DFT results

formula; system; theory; remark; result
non-crystalline InGaZnO4 formed by cooling at 270 kelvin per picosecond; O atom (bonded to 1 In, 1 Ga and 1 Zn at 1.86 to 2.08 Å), quenched sample no. 5, free of defects; HSE06 on r²SCAN geometries; "such values missed their lab check; a learned potential made the glass"; quadrupole coupling C_Q of ¹⁷O 3.10 MHz
amorphous multicomponent oxide with In, Ga and Zn cations in a mole ratio of 5:1:6; O atom (bonded to 2 In and 2 Zn at 1.99 to 2.29 Å), quenched sample no. 1, free of defects; HSE06 on r²SCAN geometries; "such values missed their lab check; a learned potential made the glass"; quadrupole coupling C_Q of ¹⁷O -2.87 MHz
amorphous multicomponent oxide with In, Ga and Zn cations in a mole ratio of 1:2:1; "O atom (bonded to 1 Ga and 2 Zn; 3.15 Å from the defect) at interstitial H (charge -1; as a hydroxyl; nearest metals Ga at 2.4 Å, Zn at 2.5 Å, Zn at 2.5 Å, In at 2.6 Å and Ga at 2.8 Å)"; DFT-r2SCAN; "such values missed their lab check; a learned potential made the glass; metals trap two of the electrons, and in HSE06 such forms are almost never as stable as charge +1"; "quadrupole coupling C_Q of ¹⁷O 5.12 MHz; field-gradient asymmetry η 0.14"
amorphous Ga-Zn oxide (Ga:Zn = 5:1); O atom (bonded to 3 Ga at 1.79 to 1.91 Å), defect-free, quenched sample 2; LAK on r²SCAN geometries; "such values missed their lab check; a learned potential made the glass"; quadrupole coupling C_Q of ¹⁷O 4.78 MHz
amorphous In-Zn oxide (In:Zn = 1:1); "O atom (bonded to 1 In and 2 Zn; 3.84 Å from the defect) at interstitial H (charge -1; as a hydroxyl; nearest metals Zn at 2.5 Å, Zn at 2.6 Å, Zn at 2.7 Å, In at 2.8 Å and Zn at 3.0 Å)"; DFT-r2SCAN; "such values missed their lab check; a learned potential made the glass; it may ionize in a larger cell; metals trap two of the electrons, and in HSE06 such forms are almost never as stable as charge +1; includes a lasting rearrangement of the glass"; "quadrupole coupling C_Q of ¹⁷O 3.23 MHz; field-gradient asymmetry η 0.51"
amorphous Ga2O3; O atom (bonded to 3 Ga at 1.87 to 2.02 Å), quenched sample no. 1, free of defects; DFT-r2SCAN; "such values missed their lab check; a learned potential made the glass"; "quadrupole coupling C_Q of ¹⁷O 4.33 MHz; field-gradient asymmetry η 0.35"
amorphous In-Zn-O with In:Zn = 2:1; "O atom (of a hydroxyl; neighbours In at 2.19 Å (which has 5 O), In at 2.25 Å (6 O), In at 2.42 Å (6 O); H at 0.979 Å; 0.98 Å from the defect) at an O vacancy holding two H (charge +2; as one H on metal and a hydroxyl; the missing O was bonded to 4 In; nearest metals In at 2.1 Å, In at 2.2 Å, In at 2.7 Å, In at 3.1 Å and In at 3.5 Å)"; LAK on r²SCAN geometries; "such values missed their lab check; a learned potential made the glass"; "quadrupole coupling C_Q of ¹⁷O -6.59 MHz; field-gradient asymmetry η 0.56"
amorphous multicomponent oxide with In, Ga and Zn cations in a mole ratio of 2:1:1; "O atom (bonded to 2 In and 1 Ga; to 3 In and 1 Ga without the defect; 3.51 Å from the defect) at interstitial H (charge +1; as a hydroxyl; nearest metals Ga at 2.3 Å, In at 2.4 Å, Ga at 2.5 Å, Ga at 2.8 Å and In at 3.0 Å)"; HSE06 on r²SCAN geometries; "such values missed their lab check; a learned potential made the glass"; quadrupole coupling C_Q of ¹⁷O -3.76 MHz